crystal, symmetry, functional, result
K3YOs2O9, P-3m1, r2SCAN meta-GGA, n(O 2p) per atom summed over filled states 4.9; mean energy of the filled oxygen 2p states measured from the Fermi level -3.91 eV
YNi4As2, "R-3m, No. 166", r2SCAN meta-GGA, n(As 4p) per atom summed over filled states 3.9; mean energy of the filled arsenic 4p states measured from the Fermi level -4.82 eV
Sc3GaAl2, P4/mmm, r2SCAN meta-GGA, n(Al 3p) per atom summed over filled states 2.4; mean energy of the filled aluminum 3p states measured from the Fermi level -2.79 eV
NiRu2IrAl4, "R-3m, No. 166", r2SCAN meta-GGA, n(Ni 3d) per atom summed over filled states 8.9; mean energy of the filled nickel 3d states measured from the Fermi level -2.34 eV; n(Ru 4d) per atom summed over filled states 7.7; mean energy of the filled ruthenium 4d states measured from the Fermi level -2.56 eV; n(Ir 5d) per atom summed over filled states 8.2; mean energy of the filled iridium 5d states measured from the Fermi level -3.47 eV